Calculated properties

Calculations on Mn₂(C₈H₂₀O₄Sb)₄(s) (molecular crystal, sp. gr. P1̄, Z(primitive) = 1) with rev-vdW-DF2 yield a mean distance between bonded manganese and oxygen atoms of 2.184 angstrom, a nearest Sb–H distance between neighboring molecules of 3.18 angstrom, a nearest O–H distance between neighboring molecules of 2.28 angstrom and a shortest H···H contact between neighboring molecules of 2.18 angstrom.